Computed values

- intermetallic ScAgCd2 (Fm-3m): HSEsol V/N 19.2 Å^3/atom